Computed values

According to rVV10, a nickel-for-indium substitution (3-fold site) in rhombohedral In3Se4 (indium selenide) [#166] (1-in-12 replacement) (remark: doubtful) has a substitutional energy of 1.2 eV. At the DFT-PBEsol level, In substituting for Sn (11-fold site) in Sr3Sn5 [Cmcm] (1 in 20) shows a substitutional energy of 0.3 eV. At the rMS-RPBEl level, a neutral bismuth vacancy in orthorhombic intermetallic Cs2AuBi [#63] (32-atom supercell) shows a maximum site-projected spin moment of 0.031 μ_B. At the DFT-PBEsol level, a neutral Zn-on-Sc antisite in ScZrZn2 [Fm-3m] (32-atom cell, from the pure elements) shows an energy of formation of 0.8 eV. At the DFT-PBEsol level, a phosphorus-for-nitrogen substitution in monoclinic CsBiN (cesium bismuth nitride) [#12] (1-in-8 replacement) shows a near-Fermi-level density of states (DOS, window half-width ≈ 0.4 eV) of 0.525 states/eV per atom. According to HISS, tetragonal Ti2IrPtCu2Al2 [#115] has a near-Fermi-level density of states (DOS, window half-width ≈ 0.4 eV) of 0.409 states/eV per atom. According to hybrid DFT (HSE06), Lu substituting for Pt (site 2 of 3) in Pt3Al [P4/mbm] (1 in 24) has a substitutional energy of -1.9 eV. At the TM level, tetragonal Ba2LaCu3O7 (barium lanthanum copper oxide) [#99] shows a near-Fermi-level density of states (DOS, window half-width ≈ 0.4 eV) of 0.353 states/eV per atom.